Simulation summary

[optB86b-vdW on r²SCAN geometries] NbC (space group No. 225), vacancy-mediated palladium diffusion, substitutional on the Nb site, paired with a Nb vacancy, chemical potentials limited by the elemental phases or spontaneous vacancy formation, competing compounds neglected (remark: the same calculation in r2SCAN missed its lab check; diffusion in real samples may be far faster): activation energy of diffusion with equilibrium vacancies (Nb-rich) = 7.52 eV, activation energy of diffusion with equilibrium vacancies (C-rich) = 7.39 eV
[PBEsol on r²SCAN geometries] MoC (space group No. 187), vacancy-mediated tantalum diffusion, substitutional on the Mo site, paired with a Mo vacancy, chemical potentials limited by the elemental phases or spontaneous vacancy formation, competing compounds neglected (remark: the same calculation in r2SCAN missed its lab check; diffusion in real samples may be far faster): activation energy of diffusion with equilibrium vacancies (Mo-rich) = 9.27 eV, activation energy of diffusion with equilibrium vacancies (C-rich) = 8.82 eV
[RPBE on r²SCAN geometries] TaN (space group No. 187), vacancy-mediated indium diffusion, substitutional on the N site, paired with a N vacancy, chemical potentials limited by the elemental phases or spontaneous vacancy formation, competing compounds neglected (remark: the same calculation in r2SCAN missed its lab check; may not be converged with the cell's size; a structure wasn't relaxed in its final electronic state; diffusion in real samples may be far faster): activation energy of diffusion with equilibrium vacancies (Ta-rich) = 5.19 eV, activation energy of diffusion with equilibrium vacancies (N-rich) = 7.08 eV
[PBEsol on r²SCAN geometries] NiAl (space group No. 221), vacancy-mediated rhenium diffusion, substitutional on the Ni site, paired with a Ni vacancy, chemical potentials limited by the elemental phases or spontaneous vacancy formation, competing compounds neglected (remark: the same calculation in r2SCAN missed its lab check; diffusion in real samples may be far faster): activation energy of diffusion with equilibrium vacancies (Ni-rich) = 4.55 eV, activation energy of diffusion with equilibrium vacancies (Al-rich) = 3.43 eV
[optB86b-vdW on r²SCAN geometries] TiAlN₂ (space group No. 141), vacancy-mediated iron diffusion, alloy with ordered site occupancy, diffusing atom at a N lattice site, forming a pair with a missing N atom (remark: the same calculation in r2SCAN missed its lab check; a lower path may be missing; diffusion in real samples may be far faster): activation energy of diffusion with equilibrium vacancies (against N2) = 6.22 eV
[PBEsol on r²SCAN geometries] RuSi (space group No. 221), vacancy-mediated rhodium diffusion, substitutional on the Si site, paired with a Si vacancy, chemical potentials limited by the elemental phases or spontaneous vacancy formation, competing compounds neglected (remark: the same calculation in r2SCAN missed its lab check; an upper bound; diffusion in real samples may be far faster): activation energy of diffusion with equilibrium vacancies (Ru-rich) = 2.12 eV, activation energy of diffusion with equilibrium vacancies (Si-rich) = 3.04 eV
[RPBE on r²SCAN geometries] MoP (space group No. 187), vacancy-mediated nickel diffusion, substitutional on the Mo site, paired with a Mo vacancy, chemical potentials limited by the elemental phases or spontaneous vacancy formation, competing compounds neglected (remark: the same calculation in r2SCAN missed its lab check; diffusion in real samples may be far faster): activation energy of diffusion with equilibrium vacancies (Mo-rich) = 5.51 eV, activation energy of diffusion with equilibrium vacancies (P-rich) = 4.26 eV
[PBEsol on r²SCAN geometries] NbAl₃ (space group No. 139), aluminum diffusion via vacancies, self-diffusion, X-rich limits taken at the pure elements or where vacancies form spontaneously, without other compounds of the system (remark: the same calculation in r2SCAN missed its lab check; diffusion in real samples may be far faster): activation energy of diffusion with equilibrium vacancies (Nb-rich) = 2.60 eV, activation energy of diffusion with equilibrium vacancies (Al-rich) = 3.16 eV
[PBEsol on r²SCAN geometries] ZrN (space group No. 225), vacancy-mediated calcium diffusion, substitutional on the Zr site, paired with a Zr vacancy, chemical potentials limited by the elemental phases or spontaneous vacancy formation, competing compounds neglected (remark: the same calculation in r2SCAN missed its lab check; diffusion in real samples may be far faster): activation energy of diffusion with equilibrium vacancies (Zr-rich) = 7.57 eV, activation energy of diffusion with equilibrium vacancies (N-rich) = 4.59 eV
[optB86b-vdW on r²SCAN geometries] Nb₂N (space group No. 162), vacancy-mediated gallium diffusion, substitutional on the Nb site, paired with a Nb vacancy, chemical potentials limited by the elemental phases or spontaneous vacancy formation, competing compounds neglected (remark: the same calculation in r2SCAN missed its lab check; diffusion in real samples may be far faster): activation energy of diffusion with equilibrium vacancies (Nb-rich) = 5.80 eV, activation energy of diffusion with equilibrium vacancies (N-rich) = 4.23 eV
[optB86b-vdW on r²SCAN geometries] VN (space group P-6m2), Ta migration by the vacancy mechanism, on V's site, paired with a vacancy of V, rich limits set by the pure elements or spontaneous vacancies, ignoring other compounds (remark: the same calculation in r2SCAN missed its lab check; diffusion in real samples may be far faster): activation energy of diffusion with equilibrium vacancies (V-rich) = 7.25 eV, activation energy of diffusion with equilibrium vacancies (N-rich) = 4.51 eV
[optB86b-vdW on r²SCAN geometries] WC (space group No. 187), vacancy-mediated tin diffusion, substitutional on the C site, paired with a C vacancy, chemical potentials limited by the elemental phases or spontaneous vacancy formation, competing compounds neglected (remark: the same calculation in r2SCAN missed its lab check; an upper bound; diffusion in real samples may be far faster): activation energy of diffusion with equilibrium vacancies (W-rich) = 5.47 eV, activation energy of diffusion with equilibrium vacancies (C-rich) = 5.96 eV